migration of silicon in the plane of the coincidence interface between Rh(111) and the Ti-terminated (111) face of TiN, 16:13 lattice match, 13.9° rotation, strains of -0.4% and -0.4% in TiN | r²SCAN (remark: this method missed its lab check; an idealized interface) | energy of the segregated solute minus that at its most stable site in bulk Rh: 0.03 eV
tantalum (space group Im$\bar{3}$m, no. 229), N at an interstitial site (N$_\text{i}$), energetically favored site, nitrogen surrounded by 6 Ta, supplied by NH$_{3}$ decomposition giving off H$_{2}$ | RPBE on rescaled r2SCAN geometries (remark: the same calculation in r2SCAN missed its lab check on heats of solution) | solution energy without ZPE correction: -1.36 eV | energy of solution corrected for zero-point vibrations using r2SCAN frequencies: -1.77 eV
free-standing ZrO$_{2}$ slab (parent phase: monoclinic P21/c, orientation: (001), cation layers: 6), dopants in the second cation layer: 1 Y for Zr and 1 interstitial H in a bare 2×1 cell of 54 Å² | PBEsol on r2SCAN+rVV10 geometries (remark: the same calculation in r2SCAN+rVV10 missed its lab check) | energy change on moving Y from the middle of the film to this layer (negative if favorable): -0.664 eV per Y
carbon (space group P6$_{3}$/mmc, no. 194), layered graphitic form, fully relaxed shear deformation on the (10$\bar{1}$0)[$\bar{1}$2$\bar{1}$0] slip system | r2SCAN+rVV10 (remark: past the first instability in r2SCAN+rVV10) | shear-induced dilatation at 21% shear strain: 0.5 % | shear-induced dilatation at 24.5% shear strain: 0.5 % | shear-induced dilatation at 25.4% shear strain: 0.7 % | shear-induced dilatation at 26.2% shear strain: 0.4 % | shear-induced dilatation at 28% shear strain: 0.5 % | shear-induced dilatation at 31.5% shear strain: 0.0 %
reaction Al(EtCp)(CH3)2* → Al(CH3)2* + (EtCp)* on Al-terminated Ni2Al3(10-11) | optB88-vdW//rev-vdW-DF2 (remark: this method puts whole depositions too far uphill; an adsorbate's ring lies on the surface, and has nearly left its metal) | reaction energy at infinite separation of the adsorbed species: -0.47 eV
amorphous indium gallium oxide with an atomic In:Ga ratio of 1:2, In atom (bonded to 6 O; to 5 O without the defect; 3.91 Å from the defect) at an O vacancy (charge +2; the missing O was bonded to 2 In and 1 Ga; nearest metals Ga at 2.2 Å, In at 2.5 Å, Ga at 2.5 Å, In at 2.9 Å and In at 3.5 Å) | r²SCAN (remark: not checked against measurements; a learned potential made the glass; without the cell's charged background, about 0.2 eV higher per unit of positive charge; with the core hole its sign may differ) | ΔE$_{B}$(In 1s, initial state) with respect to the pristine-film In average: 0.21 eV | change in the atom's initial-state In 1s binding energy on introducing the defect: -0.02 eV
crystalline ZnTe (F-43m) containing 6.25 N_Te impurities per hundred Te sites (1.1×10²¹ cm⁻³), periodically repeated neutral impurity, at the pure host's r2SCAN+rVV10 lattice constants, SOC not included | r²SCAN (remark: the same calculation in HSE06 missed its lab check) | optical band gap widening of the undoped host with the same number of holes in the rigid-band model: 0.454 eV | optical mass m$_{opt}$ of the pristine host in the rigid-band approximation (RBA) at equivalent hole doping: 0.543 m₀ | unscreened plasma energy of the undoped host in the rigid-band approximation at the same hole concentration: 1.68 eV
the aqueous half-reaction [Cu(C4H5NO4)(H2O)2] + e⁻ ⇌ [Cu(C4H5NO4)(H2O)]⁻ + H2O, ligand, in any protonation state: L-aspartate | PBE0-D3(BJ)/SMD//B3LYP-D4 with no outer waters and a literature proton hydration energy (remark: the same calculation in ωB97M-V/SMD missed its lab check; the method's mean absolute error on like measurements is 0.38 V) | standard reduction potential vs. SHE: -0.01 V
reaction Mo(CH2CHCH2)Cp(CO)2* → Mo(CH2CCH2)Cp(CO)2* + H* on Mo(321) precovered with 10.8 NH per nm², A = 1.67 nm² | optB88-vdW//rev-vdW-DF2 (remark: the same calculation in rev-vdW-DF2 missed its lab check on clean surfaces' barriers) | apparent activation barrier, referenced to the gas-phase reactant: 0.32 eV
WS2, recoiling W atom, 2H polytype, bonded to 6 S, 150-atom cell at 0 K, at r2SCAN+rVV10's lattice, kicked about 3° off the line of one of its bonds, away from that neighbour, 42° from pointing at a bonded neighbour, 47° from the c axis, on a line that passes 1.3 Å from the S atom 3.8 Å ahead | r2SCAN molecular dynamics | max. PKA displacement (E$_{PKA}$ = 6.91 eV): 0.92 Å | max. PKA displacement (E$_{PKA}$ = 11.9 eV): 1.77 Å | max. PKA displacement (E$_{PKA}$ = 14.3 eV): 2.04 Å | max. PKA displacement (E$_{PKA}$ = 17.2 eV): 2.45 Å | max. PKA displacement (E$_{PKA}$ = 18.8 eV): 2.96 Å | max. PKA displacement (E$_{PKA}$ = 20.6 eV): 3.67 Å
Rh(CH$_{2}$CHCH$_{2}$)(CO)$_{2}$ + SiCl(CH$_{3}$)$_{3}$ → RhCl(CO)$_{2}$ + Si(CH$_{2}$CHCH$_{2}$)(CH$_{3}$)$_{3}$ (gas-phase ligand exchange) | PBE0-D3(BJ)//ωB97X-D3(BJ) (remark: not checked against measurements) | ΔH$_{TS}$ (298 K, singlet, step 1 of 2, vs. separated reactants): 106.5 kJ/mol
amorphous gallium zinc oxide with an atomic Ga:Zn ratio of 5:1, O atom (bonded to 3 Ga; 2.66 Å from the defect) at an O vacancy holding two H (charge +2; as one H on metal and a hydroxyl; the missing O was bonded to 2 Ga and 1 Zn; nearest metals Ga at 1.8 Å, Ga at 2.1 Å, Zn at 2.5 Å, Ga at 2.9 Å and Ga at 3.1 Å) | LAK on r2SCAN geometries (remark: such values missed their lab check; a learned potential made the glass) | ¹⁷O quadrupole coupling constant (C_Q): 4.97 MHz